First-principles data

At the PBE0 level, SrF2 (P4/nmm, no. 129) shows a calculated band-gap energy of 9.50 eV. At the r²SCAN+U level, Li5Fe4O9 (C2/m, no. 12) shows a volume per atom of 8.8 Å^3/atom.